Computed values

Crystal & Symmetry & Case & observed & Method & Result \\
\hline
TaVN2 & P-6m2 & - & - & r²SCAN & ΔHf -1.2 eV per atom \\
tetragonal GaBP2 & P-4m2 & (001) in-plane biaxial strain of +2% & - & GGA-PBEsol & out-of-plane strain normal to (001) -1.292 % \\
trigonal Ga2PSb & P3m1 & - & - & PET-OMAD-S (machine-learned potential) & ΔHf -0.2 eV per atom \\
rock salt lead(II) selenide & - & +1.5% [001] uniaxial strain & unstrained PbSe (rocksalt, Fm-3m): smallest direct gap 0.29 eV (300 K, direct) & GW (G0W0 from PBEsol) & theoretical Eg (direct) 0.616 eV \\